With transition-state theory on HSE06-D3(BJ)//r²SCAN+rVV10 with a CCSD(T) cluster correction, we obtain for the etch step (*NH)2(*O)SiF + HF(g) + H2O(g) → (*NH)2SiF2 + *OH + H2O(g) (HF breaking the Si-O back bond, with H2O as the proton's relay; NH in place of two of the site's O neighbours) on OH-terminated SiO2(101) (α-cristobalite, single silanols, 4.9 OH nm⁻²) (supercell cross-section 1.63 nm²) (remark: r2SCAN+rVV10 missed its lab check on barriers; a lower path may exist) a log10 of the rate constant in s⁻¹ for passage from the adsorbed state through the TS at 25 °C of -22.3, a log10 of the rate constant in s⁻¹ for passage from the adsorbed state through the TS at 250 °C of -8.0 and a log10 of the rate constant in s⁻¹ for passage from the adsorbed state through the TS at 600 °C of -0.5.